We ran rev-vdW-DF2//r²SCAN+rVV10 on the reaction [C4H10O3Si]H* + HfCl4 → [C4H10O3Si]HfCl3* + HCl at a full inhibitor layer of butyltrihydroxysilane (bound by Si(nBu)(OH)3 → SiC4H11O3* + ½ H2; 5.4 per nm²), less one molecule per cell, on bare (110) face of tungsten (1.48 nm² of surface per supercell) (remark: not checked against measurements; from a constrained structure, not a true saddle; the reference layer relaxed to a lower form) and found that its apparent barrier (transition state vs. separated reactants) is 0.42 eV and its reaction barrier from the adsorbed state is 0.74 eV. We ran HSE06-D3(BJ)//r²SCAN+rVV10 on the reaction [C4H10O3P]* + Mo(cht)(CO)3 → [C4H10O3P]Mo(cht)(CO)2* + CO (Mo(cht)(CO)3 = tricarbonyl(cycloheptatriene)molybdenum) at a full inhibitor layer of butylphosphonic acid (bound by BuPO3H2 + OH* → PC4H10O3* + H2O; 3.4 per nm²), less one molecule per cell, on amorphous SiO2 with 4.1 OH/nm² (1.45 nm² of surface per supercell) (remark: not checked against measurements; an unconfirmed saddle; one patch of a glass that a learned potential made; the slab has a lower form) and found that its apparent barrier (transition state vs. separated reactants) is 0.62 eV and its reaction barrier from the adsorbed state is 1.33 eV.